Computed values

When Ag1 Sc1 Si1 Sn1 in #47 is calculated with LAK, the ΔH$_{f}$ is -0.1 eV atom⁻¹.